First-principles data

Calculations on Ag4CdSn (F-43m) with r2SCAN yield a density of 9.24 g/cm³, an energy above competing phases of 124 meV/atom, a cohesive energy of 2.55 eV/atom and a states at Fermi level of 0.23 per eV per atom.
Calculations on the (103) surface of SmReCo (Imma) with r2SCAN yield a surface energy of 1.84 J/m².